PBEsol predicts that the (11-20) surface plane of ordered KPbAs0.5Sb0.5 in P3m1 (d_slab = 8.8 Å) has an IP of 2.43 eV. HSE06 gives the (11-20) surface plane of Al4NP3 in R3m (d_slab = 7.4 Å) an IP of 6.16 eV. r2SCAN predicts that the (001) surface plane of Mg2SiO4 in Fddd (d_slab = 5.4 Å) has an IP of 7.15 eV. N12 predicts that the (100) surface of SrCaTe4 in P4/nbm (3.4 Å film) has an IP of 4.35 eV. r2SCAN predicts that the (10-10) surface plane of Cd6Se5Te in P31m (d_slab = 13.1 Å) has an IP of 5.94 eV. EV93 predicts that the (100) surface plane of RbCl3 in P-1 (d_slab = 5.5 Å) has an IP of 6.70 eV. HISS gives the (0001) surface plane of NiGeO3 in R-3 (d_slab = 9.1 Å) an IP of 7.08 eV. LDA gives the (110) surface plane of SrAuAs in I41md (d_slab = 7.7 Å) an IP of 4.01 eV. PBEsol predicts that the (001) surface plane of HfTi2GeO8 in Immm (d_slab = 9.8 Å) has an IP of 7.09 eV. optB88-vdW gives the (11-20) surface plane of ordered In0.25Al0.75As0.5Sb0.5 in P3m1 (d_slab = 10.6 Å) an IP of 5.01 eV. HISS predicts that an ultrathin sheet of CrPO5 in P4/n (2 ML) has an IP of 9.90 eV. HSE06 gives the (100) surface plane of ordered Cd0.4Zn0.6S0.6Se0.4 in Imm2 (d_slab = 4.0 Å) an IP of 6.45 eV.